{"formula": "orthorhombic Sr₂AuTe", "sg": "Cmcm", "xc": "r2SCAN+rVV10", "mean Bader basin volume (Sr) [Å³]": 21.0, "mean Bader basin volume (Au) [Å³]": 40.2, "mean Bader basin volume (Te) [Å³]": 51.2}